Compound & Symmetry & Theory & Remark & Magnetic moment [μB per atom] \\
\hline
B2 YAu & - & PBE & - & 0.00 \\
hexagonal Cl6 In1 Na3 & No. 193 & r2SCAN+rVV10 & - & 0.00 \\
Sr2CeO4 & I4/mmm & PBE & - & 0.00 \\
MgSe & P4332 & r2SCAN+rVV10 & - & 0.00 \\
rhombohedral Ac2 I2 Te1 & No. 166 & r2SCAN+rVV10 & - & 0.00 \\
orthorhombic Li1 Ni1 O4 V1 & No. 63 & r2SCAN+U & - & 0.00 \\
cubic Co2 Si1 Ta3 & No. 227 & r2SCAN & the magnetic order is undecided & 0.34 \\
Zn4N2ICl & Pmn21 & r2SCAN+rVV10 & - & 0.00 \\
orthorhombic Br2 Ca1 Cl1 Cs1 & No. 62 & PBE & - & 0.00 \\
WC-type VN & - & LDA & - & 0.00 \\
monoclinic Sr(HSO$_{4}$)$_{2}$·H$_{2}$O & No. 5 & r2SCAN+rVV10 & - & 0.00 \\
trigonal Ba1 H1 In1 Pb1 & No. 156 & HSE06 & - & 0.00 \\
tetragonal Ac1 Li1 O4 Si1 & No. 82 & HSE06 & - & 0.00 \\
monoclinic K1 Li1 O5 Si2 & No. 4 & r2SCAN+rVV10 & - & 0.00 \\
trigonal Cu2 Mg1 P4 Ti2 & No. 164 & r2SCAN & - & 0.00 \\
rhombohedral Mg1 Ni9 Ta2 & No. 166 & r2SCAN & - & 0.00 \\